Computed values

LDA+SOC predicts that a sheet of ordered Sn0.5Ge0.5SSe in Pm (1L nanosheet) (remark: doubtful) has an ionization potential of 6.3 eV.
DFT-PBEsol predicts that the rock-salt BaTe (1 1 0) surface (thickness t = 12.3 Å) has a surface energy of 0.6 J/m².
DFT-PBEsol gives a vanadium-on-Sn substitution (site 2 of 2) in SnC in P6_3mc (doped with 6.25% vanadium and biaxially strained by +0.8% in the (0001) plane) a net spin moment of the cell of 1 μB and a largest spin moment on one atom of 0.884 μB.
DFT-r2SCAN gives LaYZr2O7 in Imma a mean electron mass of 0.82 electron masses.